{"compound": "BaW2O6", "space_group": "C2/m", "system": "gap: G0W0", "method": "G0W0@r²SCAN", "calculated least direct gap by G0W0, before the exciton [eV]": 3.06}
{"compound": "SeF6", "space_group": "R-3", "system": "gap: G0W0", "method": "G0W0@r²SCAN", "calculated least direct gap by G0W0, before the exciton [eV]": 9.66}